4H-carborundum (P6₃mc, #186), point defect Siᵢ, 4H polytype, charge +3, spin 1/2, about C3v symmetry, nucleus: C with 4 Si at 1.87 to 1.90 Å, 4.7 Å from the atom with the most spin, mean of 3 alike | r²SCAN on HSE06 geometries (remark: this charge is never the stable one) | net spin on the atom (in its Voronoi cell): 0.008 electrons
β-Si3N4 (P63/m), interstitial Au, charge 0, spin 1/2, about C3h symmetry, nucleus: Si with 4 N at 1.73 to 1.74 Å, 3.96 Å from the atom with the most spin, mean of 6 alike | HSE06 | net spin on the atom (in its Voronoi cell): 0.002 electrons | net d spin on the atom (in its PAW sphere): 0.001 electrons
monoclinic HfO2 (P21/c), C on O's site next to C on O's site, charge -1, spin 1/2, on the O site with 4 Hf at a mean 2.20 Å and the O site with 3 Hf at a mean 2.08 Å, about C1 symmetry, nucleus: Hf with 6 O at 2.07 to 2.27 Å and 1 C at 2.35 Å, 3.7 Å from the atom with the most spin | DD-PBE0 on HSE06 geometries | net spin on the atom (in its Voronoi cell): 0.051 electrons
diamond cubic elemental silicon, point defect Bᵢ, charge 0, spin 1/2, about Cs symmetry, nucleus: Si with 4 Si at 2.32 to 2.35 Å, 6.67 Å from the atom with the most spin | PBEsol on HSE06 geometries (remark: this charge is never the stable one) | net spin on the atom (in its Voronoi cell): 0.018 electrons